Calculated properties

When VNbWRu3 (P4mm) (+1.6% biaxial strain in the (001) plane, other dimensions held) is calculated with DFT-r2SCAN, the mean distance to the nearest neighbour is 2.633 Å, the shortest distance from Ru to its first shell of neighbours is 2.516 Å and the longest distance from Ru to its first shell of neighbours is 2.964 Å. When ordered In$_{0.6}$Ga$_{0.4}$N (C2/m) (lattice fixed to that of In$_3$Al$_2$N$_5$) is calculated with DFT-r2SCAN, the mean distance to the nearest neighbour is 2.156 Å and the mean distance from the Ga site to its 6 nearest neighbours is 2.156 Å.